DFT results

We ran r²SCAN on trigonal NaInSnF6 in P312, no. 149 (-0.5% biaxial strain in the (0001) plane) and found that its total energy per atom referenced to zero strain is 0.119 meV atom⁻¹ and its half-trace of the in-plane stress tensor (compression negative) is -0.211 GPa.